the reaction HI* → H* + I* on Ru(0001) precovered with 2.0 CH2CHCHCH2 per nm², 1.02 nm² cell by RPBE//rev-vdW-DF2 (remark: any barrier to entering the layer is left out) -> energy of the transition state relative to the gas-phase reactant 0.36 eV
reaction Rh(MeCp)(chd)* → Rh(cyclo[CH2CHCHCHCHCH])(MeCp)* + H* on Rh(111) precovered with 7.6 O per nm², 1.57 nm² cell, chd: 1,3-cyclohexadiene by optB88-vdW//rev-vdW-DF2 (remark: the same calculation in rev-vdW-DF2 missed its lab check on clean surfaces' barriers; the layer has a lower arrangement that the search missed; the layer rearranges into a higher form than its reference, and a lower one may exist; the search may have missed a lower arrangement of the layer; any barrier to entering the layer is left out) -> energy of the transition state relative to the gas-phase reactant -0.71 eV
reaction IrCp(CO)2* → Ir(CO)2* + (Cp)* on Ir(111) precovered with 1.2 (Cp) per nm², simulation cell of 1.61 nm² in the surface plane by optB88-vdW//rev-vdW-DF2 (remark: the same calculation in rev-vdW-DF2 missed its lab check on clean surfaces' barriers) -> energy of the transition state relative to the gas-phase reactant -2.77 eV, energy of the transition state less that on the clean surface, both relative to the gas 0.25 eV
reaction AlH3(N(CH3)3)* → AlH3* + N(CH3)3* on Mo(110) precovered with 2.9 (CH3)3CN per nm², simulation cell of 1.75 nm² in the surface plane by RPBE//rev-vdW-DF2 (remark: only an estimate, as no saddle converged) -> energy of the transition state relative to the gas-phase reactant 0.18 eV